formula; space group; system; theory; remark; mean atomic volume [Å^3/atom]
Bi₂RuTiO₆; #12; at a pressure of 12 GPa; PBEsol; -; 11.5
Hf₂MnCo₃; #166; (0001) plane strained biaxially by -1.5%; LDA; doubtful; 12.5